Computed values

glassy 33.3In2O3·40SiO2·26.7ZnO by r²SCAN+rVV10 (remark: a learned potential made the glass) -> mean Born charge (In) 3.21 e, mean Born charge (O) -1.93 e, mean Born charge (Si) 3.22 e, mean Born charge (Zn) 2.11 e
glassy Si33.33O66.67, O vacancy defect, site-averaged, E_F at the VBM, chemical potential referenced to molecular O2 by HSE06 hybrid DFT (remark: this method failed its lab check; a learned potential made the glass; HSE06 spreads holes too much in silica) -> formation energy (charge +2) -0.07 eV, formation energy (charge +1) 3.11 eV, formation energy (charge 0) 5.04 eV, formation energy (charge -1) 12.56 eV, formation energy (charge -2) 19.64 eV